Simulation summary

Si6As5P, 2D sheet / PBE+D3(BJ) (remark: doubtful) / ionization potential (IP): 5.43 eV
Ag2Se (space group P212121, orthorhombic), (100) surface plane, 4.5 Å film / LDA / ionization potential (IP): 5.76 eV
Bi2O2Se (space group I4/mmm, tetragonal), (101) surface plane, 11.2 Å film / r2SCAN / ionization potential (IP): 4.76 eV; vs observed: Bi2O2Se (I4/mmm): ionisation energy 5.1 eV (n-type, valence band level)
Al2InNP2 (space group P3m1, trigonal), (11-20) surface plane, 3.7 Å film / PBE / ionization potential (IP): 5.74 eV
monoclinic As2Se3 (space group P21/c, monoclinic), 2D sheet, 2 layers / r²SCAN+rVV10 / ionization potential (IP): 5.63 eV
ordered PbSe0.5Te0.5 (space group P4mm, tetragonal), (110) surface plane, 9.5 Å film / LDA / ionization potential (IP): 4.89 eV
Si2N2O (space group Cmc21), (010) surface, 11.1 Å film / PBE0@PBE / ionization potential (IP): 7.94 eV
Ga3Al2P5 (space group R3m), (11-20) surface, 5.8 Å film / WC / ionization potential (IP): 5.42 eV
ordered AlTe0.5S0.5, 2D sheet / WC (remark: doubtful) / ionization potential (IP): 4.84 eV
InTe (space group R3m, rhombohedral), 2D sheet, 1 layer / LDA / ionization potential (IP): 5.61 eV
Mg2SiSe6S (space group R3, rhombohedral), 2D sheet, 1 layer / LDA (remark: doubtful) / ionization potential (IP): 5.93 eV
ordered Mg0.5Cd0.5Cl2, neutral Cd monovacancy (V_Cd) in a sheet, 24-atom cell / vdW-DF2 / ionization potential (IP): 7.62 eV
PbCl2-type ThS2 (space group Pnma), (001) surface, 12.8 Å film / r²SCAN+D3(BJ) / ionization potential (IP): 5.36 eV
Al2InSbAs2 (space group Imm2, orthorhombic), (100) surface plane, 4.2 Å film / HSE06 / ionization potential (IP): 5.59 eV
ordered MoS1.5Se0.5 (space group Pm, monoclinic), 2D sheet, 4 layers / r²SCAN+D3(BJ) (remark: doubtful) / ionization potential (IP): 5.91 eV
SnZnBr6 (space group R3, rhombohedral), 2D sheet, 3 layers / PBE+D3 / ionization potential (IP): 7.21 eV